Crystal; Space group; Theory; Result
RaPbBr₄; P4/mmm, no. 123; r2SCAN+rVV10 shifted to the HSE06 gap; "direct absorption onset at α = 1 μm⁻¹ 3.70 eV; calculated absorption edge offset above E_g 0.20 eV; direct absorption onset at α = 10 μm⁻¹ 4.82 eV; direct absorption coefficient at 589 nm 0.00 per μm; maximum theoretical PV efficiency for a 0.5-micrometer-thick absorber (direct absorption only) 0.5 %"
Ba₂Bi; Pnma, no. 62; r2SCAN+rVV10; DOS(E_F) (with SOC) 0.08 per eV per atom
Tl₃SrNi₂F₉; P-3m1, no. 164; r2SCAN+U; "ab-plane hole mass 3.3 m_e; hole eff. mass (c direction) 26 m_e"
Gd₂YMg₃RhIr₂; Amm2, no. 38; r2SCAN meta-GGA; average volume per atom 21 Å3/atom